First-principles data

Calculations on Zn substituting for Ge (site 2 of 2) in Ag4CdGe2S7 (Cc) (1 in 4) with HSE yield an energy of substitution of 1.61 eV. With rVV10, we obtain for La substituting for Sc in ScSb3S6 (P21/m) (1 in 4) an energy of substitution of -1.13 eV. With PET-OMat-S (machine-learned potential), we obtain for a Pd(Rh) center in RhBaSbO6 (P312) (1 in 6) an energy of substitution of 1.15 eV. With optPBE-vdW, we obtain for an Au(Pd) center (site 3 of 3) in ZnPd5Ti4 (P4/mmm) (1 in 20) (remark: doubtful: it includes the strain energy of another functional's geometry) an energy of substitution of 0.45 eV. With HSE, we obtain for an Al(Sn) center in SnGe4SSe4 (R3m) (1 in 4) (remark: doubtful: it includes the strain energy of another functional's geometry) an energy of substitution of -0.26 eV. Calculations on a Ta(Ni) center in In3Ni2 (P-3m1) (1 in 12) with r²SCAN (remark: doubtful) yield an energy of substitution of 2.24 eV. Calculations on a Se(P) center in In5P2AsSb2 (Cm) (1 in 6) with r2SCAN+D3(BJ)-ATM (remark: doubtful) yield an energy of substitution of 0.02 eV. With HSE, we obtain for In substituting for Si (site 7 of 10) in SnGe3Si10 (R3m) (1 in 30) an energy of substitution of 1.12 eV.